HBr(ads) + O(ads) → OH(ads) + Br(ads) on Si-terminated Mo₅Si₃(110) was studied in optB88-vdW//rev-vdW-DF2 (remark: the same calculation in rev-vdW-DF2 missed its lab check), where its barrier height from the separately adsorbed reactants equals 0.06 eV.
Within r²SCAN+rVV10//rev-vdW-DF2, the reaction TiI4* + Si* → TiI3* + SiI* on Si-terminated TiSi(210) (axes b < c < a) (remark: the same calculation in rev-vdW-DF2 missed its lab check) is found to have a barrier height from the separately adsorbed reactants of 0.29 eV.
Within optB88-vdW//rev-vdW-DF2, the conversion of IrCl₃* + SiCl₃* into IrCl₂* + SiCl₄* on the Si-terminated IrSi(011) slab (bulk cell with b < a < c) (remark: the same calculation in rev-vdW-DF2 missed its lab check; a bond is so stretched that an adsorbate may be little more than its pieces; the barrier may be far too high, as the path may not begin at the reactant's lowest pose; the path may not begin at the reactant's pose; further bonds break past the saddle) is found to have a barrier height from the separately adsorbed reactants of 1.41 eV.
Within optB88-vdW//rev-vdW-DF2, the reaction CHCHCHCHCCC* + O* → CCHCHCHCCC* + OH* on Mo(110) (remark: the same calculation in rev-vdW-DF2 missed its lab check) is found to have a barrier height from the separately adsorbed reactants of 1.41 eV.
the reaction Ir(Cp)* + O* → Ir(cyclo[CCHCHCHCH])* + OH* on Ir(111) was studied in RPBE//rev-vdW-DF2, where its barrier height from the separately adsorbed reactants equals 2.14 eV.
Within rev-vdW-DF2, the reaction SiH4* + Cl* → SiH3* + HCl* on Si-terminated ZrSi2(021) (axes c < a < b) (remark: this method missed its lab check; probably too high; only an estimate, as no saddle converged) is found to have a barrier height from the separately adsorbed reactants of 1.43 eV.
the surface step N(CH₃)₂* + NH₃* → HN(CH₃)₂* + NH₂* on the Hf/N-terminated (100) face of HfN was studied in rev-vdW-DF2 (remark: this method missed its lab check; the program warned about an electronic state; a lower minimum lies just before the saddle; the top lies below the separated reactants or products), where its barrier height from the separately adsorbed reactants equals -0.12 eV.
Within r²SCAN+rVV10//rev-vdW-DF2, the reaction Ru(C6H6)(chd)* + O* → Ru(C6H6)* + cyclo[CH(O)CH2CH2CHCHCH]* on Ru(0001) precovered with 5.0 O per nm² (1.59 nm² cell, chd: 1,3-cyclohexadiene) (remark: the same calculation in rev-vdW-DF2 missed its lab check on clean surfaces' barriers; only an estimate, as no saddle converged) is found to have a barrier height from the separately adsorbed reactants of 4.77 eV.